Simulation summary

We ran DFT (PBE) on the (11-20) surface of HgZnSe2 (R3m) (6.3 Å film) and found that its nearest-neighbor distance averaged over all atoms is 2.492 Å, its film thickness t from the outermost nuclear positions is 4.775 Å and its shortest interatomic distance is 2.423 Å.
We ran DFT (PBEsol) on a (010)-oriented surface of Ga2AlAs3 (Imm2) (film 6.0 angstroms in thickness) and found that its nearest-neighbor distance averaged over all atoms is 2.454 Å, its film thickness t from the outermost nuclear positions is 4.481 Å and its shortest interatomic distance is 2.442 Å.
When a (100)-oriented slab of TaGa2Al (approx. thickness 8 Å, Tl instead of the outermost Al) is calculated with DFT (PBEsol), the nearest-neighbor distance averaged over all atoms is 2.721 Å, the distance between the outermost atomic planes is 6.650 Å and the nearest-neighbor distance between a substituted site and the rest of the film is 2.967 Å.
We ran DFT (PBEsol) on a (010)-oriented surface of AuCu3Sn4 (C2/m) (film 4.2 angstroms in thickness) and found that its nearest-neighbor distance averaged over all atoms is 2.550 Å, its film thickness t from the outermost nuclear positions is 2.821 Å and its shortest interatomic distance is 2.535 Å.
We ran DFT (PBEsol) on a (11-20)-oriented surface of MgCdZn2S4 (P3m1) (film 7.8 angstroms in thickness) and found that its nearest-neighbor distance averaged over all atoms is 2.316 Å, its film thickness t from the outermost nuclear positions is 6.521 Å and its shortest interatomic distance is 2.240 Å.
When the (100) surface of NbVAsP (Imm2) (10.0 Å film) is calculated with DFT (PBE), the nearest-neighbor distance averaged over all atoms is 2.440 Å, the film thickness t from the outermost nuclear positions is 8.756 Å and the shortest interatomic distance is 2.340 Å.
When the (100) surface of CdBe4Se5 (I-4m2) (3.7 Å film) is calculated with DFT (PBEsol), the nearest-neighbor distance averaged over all atoms is 2.172 Å, the film thickness t from the outermost nuclear positions is 3.422 Å and the shortest interatomic distance is 2.114 Å.
We ran r2SCAN meta-GGA on a nanosheet of HfZr3S2Se4Te2 and found that its nearest-neighbor distance averaged over all atoms is 2.648 Å, its distance between the outermost atomic planes is 3.377 Å, its lattice parameter a is 7.650 Å, its b lattice parameter is 13.24 Å, its mean interatomic distance between hafnium and its 6 nearest neighbouring atoms is 2.689 Å and its mean interatomic distance between zirconium and its 6 nearest neighbouring atoms is 2.722 Å.
We ran DFT (PBE) on a (11-20)-oriented surface of ZrTiCS (R3m) (film 8.4 angstroms in thickness) and found that its nearest-neighbor distance averaged over all atoms is 2.218 Å, its film thickness t from the outermost nuclear positions is 7.199 Å and its shortest interatomic distance is 2.048 Å.
We ran DFT (PBE) on the (110) surface of Cs2SnBr2I4 (Imm2) (13.7 Å film) and found that its nearest-neighbor distance averaged over all atoms is 3.053 Å, its film thickness t from the outermost nuclear positions is 10.29 Å and its shortest interatomic distance is 2.659 Å.
When a (100)-oriented surface of Cd2ZnSe3 (I-4m2) (film 4.3 angstroms in thickness) is calculated with DFT (PBE), the nearest-neighbor distance averaged over all atoms is 2.505 Å, the film thickness t from the outermost nuclear positions is 2.597 Å and the shortest interatomic distance is 2.397 Å.
We ran DFT (PBE) on a (100)-oriented surface of CdZn2S3 (I-4m2) (film 3.9 angstroms in thickness) and found that its nearest-neighbor distance averaged over all atoms is 2.306 Å, its film thickness t from the outermost nuclear positions is 2.356 Å and its shortest interatomic distance is 2.264 Å.